compound & space group & case & theory & remark & result \\
\hline
(110)-oriented ZrCrRu$_{2}$ surface & P4/mmm, No. 123 & 6.7 Å film & RPBE & - & electronic DOS in a window of about ±0.2 eV centered on the Fermi energy 1.422 states/eV per atom; DOS spin polarization near E$_{F}$ 39.04 %; highest spin moment of any atom 3.044 Bohr magnetons \\
NiCuAl & Imm2 & (110) surface, 10.5 Å film & DFT (PBE) & - & electronic DOS in a window of about ±0.2 eV centered on the Fermi energy 0.488 states/eV per atom \\
W2MoTaN4 & P3m1 & (11-20) surface, 4.3 Å film & DFT (PBE) & - & electronic DOS in a window of about ±0.2 eV centered on the Fermi energy 0.596 states/eV per atom \\
(0001)-oriented ordered In$_{0.25}$Al$_{0.75}$ surface & P6$_{3}$/mmc, No. 194 & 5.1 Å film & AM05 & doubtful & electronic DOS in a window of about ±0.2 eV centered on the Fermi energy 0.502 states/eV per atom \\
(10$\bar{1}$0)-oriented HfZr$_{2}$N$_{3}$ surface & P$\bar{3}$m1, No. 164 & 11.2 Å film & r2SCAN meta-GGA & - & electronic DOS in a window of about ±0.2 eV centered on the Fermi energy 0.337 states/eV per atom \\
(010)-oriented h-TiAl$_{2}$ surface & - & 18.2 Å film & r2SCAN meta-GGA & - & electronic DOS in a window of about ±0.2 eV centered on the Fermi energy 0.424 states/eV per atom \\
NiCu & C2/m & (001) surface, 4.2 Å film & DFT-LDA & - & electronic DOS in a window of about ±0.2 eV centered on the Fermi energy 1.434 states/eV per atom \\
PdPt3 & Pm-3m & - & LDA (VWN) & - & electronic DOS in a window of about ±0.2 eV centered on the Fermi energy 1.835 states/eV per atom; Fermi velocity averaged over the Fermi surface 3.091 10⁵ m/s \\